Calculated properties

As4Cd2SiSn (I-4) by r2SCAN+rVV10 => in-plane (ab) electron effective mass 0.055 m_e, me*[001] 0.055 m_e
O12Tl2W3Zr (R-3m) by r²SCAN => in-plane (ab) electron effective mass 1.0 m_e